DFT results

| Formula | Space group | Theory | Mean atomic volume [Å³/atom] |
|---|---|---|---|
| AlGa2P2As | Imm2, orthorhombic | DFT (r2SCAN) | 21.1 |
| Ga5InBSb7 | R3m, rhombohedral | DFT (r2SCAN) | 28.2 |
| CdK4P2 | R-3m, rhombohedral | DFT (LDA) | 32.9 |
| HfMgAsP | P2/m, monoclinic | MS-B86bl | 19.7 |
| Ca3Mg2Al | P4/mmm | DFT (r2SCAN) | 29.2 |
| BaPAs | P21/m, monoclinic | DFT (r2SCAN) | 27.8 |
| NiHf | P4/nmm, tetragonal | SOGGA | 15.5 |
| MgSc2Al | Fm-3m | OFR2 | 20.4 |